We ran dielectric-dependent r2SCAN hybrid on r2SCAN geometries on the 30° partial dislocation of Shockley type in cubic Ge [Fd-3m] (Burgers vector 1/6⟨112⟩, line along ⟨110⟩, glide plane (111), core structure: glide set, with its core atoms paired along the line, dipole array with cores 19 Å apart) (remark: the same calculation in HSE06 missed its lab check) and found that its energy of the highest occupied state above the bulk valence band maximum, for a bulk band gap of 0.59 eV is 0.10 eV and its lowest unoccupied level relative to the bulk VBM (bulk band gap 0.59 eV) is 0.45 eV.

We ran HSE06 on r2SCAN geometries on the 90° Lomer dislocation in cubic GaP [F-43m] (Burgers vector 1/2⟨110⟩, line along ⟨110⟩, glide plane (001), core structure: 5/7 ring, dipole array with cores 19 Å apart) (remark: this method missed its lab check; the crystal between the cell's cores is strongly sheared) and found that its HOMO position above bulk Ev, both cores considered, bulk bandgap 2.23 eV is 0.37 eV and its LUMO energy above the bulk valence-band edge, both cores considered, with a bulk bandgap of 2.23 eV is 1.58 eV.

When the Frank partial at the edge of a vacancy-type faulted loop in cubic GaSb [F-43m] (partial with b = 1/3⟨111⟩ bounding a (111) stacking fault, ξ ∥ ⟨110⟩, lowest-energy core of those found, dipole supercell with cores 18 Å apart) is calculated with dielectric-dependent r2SCAN hybrid on r2SCAN geometries (remark: the same calculation in HSE06 missed its lab check), the HOMO position above bulk Ev, both cores considered, bulk bandgap 0.7 eV is 0.05 eV and the LUMO energy above the bulk valence-band edge, both cores considered, with a bulk bandgap of 0.7 eV is 0.59 eV.

When the (0001) Shockley partial with b = 1/3⟨1-100⟩ and 30° character in hexagonal AlN [P63mc] (Burgers vector 1/3⟨1-100⟩, line along ⟨11-20⟩, glide plane (0001), core structure: shuffle set, without the glide set's core column, dipole array with cores 14 Å apart) is calculated with dielectric-dependent r2SCAN hybrid on r2SCAN geometries (remark: the same calculation in HSE06 missed its lab check), the HOMO position above bulk Ev, both cores considered, bulk bandgap 6.64 eV is 1.43 eV and the LUMO energy above the bulk valence-band edge, both cores considered, with a bulk bandgap of 6.64 eV is 3.31 eV.

When the perfect screw dislocation in BP [F-43m] (Burgers vector 1/2⟨110⟩, line along ⟨110⟩, core structure: shuffle set, in the middle of a six-membered ring, dipole array with cores 16 Å apart) is calculated with dielectric-dependent r2SCAN hybrid on r2SCAN geometries (remark: the same calculation in HSE06 missed its lab check), the energy of the highest occupied state above the bulk valence band maximum, for a bulk band gap of 2.0 eV is 0.19 eV and the lowest unoccupied level relative to the bulk VBM (bulk band gap 2.0 eV) is 1.54 eV.

When the Frank partial of interstitial type in BAs [F-43m] (Burgers vector 1/3⟨111⟩, line along ⟨110⟩, fault plane (111), lowest core structure found, dipole array with cores 17 Å apart) is calculated with DFT-r2SCAN (remark: the same calculation in HSE06 missed its lab check; the cell has little or no gap, so it may not be converged), the HOMO position above bulk Ev, both cores considered, bulk bandgap 1.4 eV is 0.71 eV and the LUMO energy above the bulk valence-band edge, both cores considered, with a bulk bandgap of 1.4 eV is 0.77 eV.

We ran HSE06 on r2SCAN geometries on the perfect screw dislocation in BN [F-43m] (Burgers vector 1/2⟨110⟩, line along ⟨110⟩, lowest core structure found, dipole array with cores 13 Å apart) (remark: this method missed its lab check) and found that its energy of the highest occupied state above the bulk valence band maximum, for a bulk band gap of 5.79 eV is 1.71 eV and its lowest unoccupied level relative to the bulk VBM (bulk band gap 5.79 eV) is 4.51 eV.

We ran DFT-r2SCAN on the 30° Shockley partial in SiC [F-43m] (Burgers vector 1/6⟨112⟩, line along ⟨110⟩, glide plane (111), core structure: glide set, with its core atoms paired along the line, dipole array with cores 15 Å apart) (remark: the same calculation in HSE06 missed its lab check) and found that its HOMO position above bulk Ev, both cores considered, bulk bandgap 1.72 eV is 0.49 eV and its LUMO energy above the bulk valence-band edge, both cores considered, with a bulk bandgap of 1.72 eV is 1.85 eV.

We ran DFT-r2SCAN on the Frank partial of interstitial type in ZnTe [F-43m] (Burgers vector 1/3⟨111⟩, line along ⟨110⟩, fault plane (111), lowest core structure found, dipole array with cores 22 Å apart) (remark: the same calculation in HSE06 missed its lab check) and found that its HOMO position above bulk Ev, both cores considered, bulk bandgap 1.8 eV is 0.44 eV and its LUMO energy above the bulk valence-band edge, both cores considered, with a bulk bandgap of 1.8 eV is 1.33 eV.

We ran DFT-r2SCAN on the undissociated screw dislocation in cubic InAs [F-43m] (Burgers vector 1/2⟨110⟩, line along ⟨110⟩, core structure: glide set, reconstructed with a double period, dipole array with cores 21 Å apart) (remark: the same calculation in HSE06 missed its lab check) and found that its energy of the highest occupied state above the bulk valence band maximum, for a bulk band gap of 0.08 eV is 0.04 eV and its lowest unoccupied level relative to the bulk VBM (bulk band gap 0.08 eV) is 0.20 eV.

We ran dielectric-dependent r2SCAN hybrid on r2SCAN geometries on the 90° Lomer dislocation in cubic Si [Fd-3m] (Burgers vector 1/2⟨110⟩, line along ⟨110⟩, glide plane (001), core structure: 5/7 ring, dipole array with cores 19 Å apart) (remark: the same calculation in HSE06 missed its lab check; the crystal between the cell's cores is strongly sheared) and found that its energy of the highest occupied state above the bulk valence band maximum, for a bulk band gap of 1.14 eV is 0.23 eV and its lowest unoccupied level relative to the bulk VBM (bulk band gap 1.14 eV) is 0.91 eV.

When the Frank partial of vacancy type in ZnS [F-43m] (Burgers vector 1/3⟨111⟩, line along ⟨110⟩, fault plane (111), lowest core structure found, dipole array with cores 19 Å apart) is calculated with dielectric-dependent r2SCAN hybrid on r2SCAN geometries (remark: the same calculation in HSE06 missed its lab check), the HOMO position above bulk Ev, both cores considered, bulk bandgap 3.95 eV is 0.93 eV and the LUMO energy above the bulk valence-band edge, both cores considered, with a bulk bandgap of 3.95 eV is 3.65 eV.

We ran HSE06 on r2SCAN geometries on the undissociated screw dislocation in cubic AlSb [F-43m] (Burgers vector 1/2⟨110⟩, line along ⟨110⟩, core structure: shuffle set, in the middle of a six-membered ring, dipole array with cores 21 Å apart) (remark: this method missed its lab check) and found that its energy of the highest occupied state above the bulk valence band maximum, for a bulk band gap of 1.79 eV is 0.23 eV and its lowest unoccupied level relative to the bulk VBM (bulk band gap 1.79 eV) is 1.32 eV.

We ran dielectric-dependent r2SCAN hybrid on r2SCAN geometries on the undissociated screw dislocation in cubic C [Fd-3m] (Burgers vector 1/2⟨110⟩, line along ⟨110⟩, core structure: glide set, reconstructed with a double period, dipole array with cores 12 Å apart) (remark: the same calculation in HSE06 missed its lab check) and found that its energy of the highest occupied state above the bulk valence band maximum, for a bulk band gap of 5.59 eV is 0.08 eV and its lowest unoccupied level relative to the bulk VBM (bulk band gap 5.59 eV) is 4.79 eV.

When the 30° partial dislocation of Shockley type in cubic GaAs [F-43m] (Burgers vector 1/6⟨112⟩, line along ⟨110⟩, glide plane (111), core structure: glide set, with its core atoms paired along the line, dipole array with cores 19 Å apart) is calculated with dielectric-dependent r2SCAN hybrid on r2SCAN geometries (remark: the same calculation in HSE06 missed its lab check), the HOMO position above bulk Ev, both cores considered, bulk bandgap 1.37 eV is 0.11 eV and the LUMO energy above the bulk valence-band edge, both cores considered, with a bulk bandgap of 1.37 eV is 1.28 eV.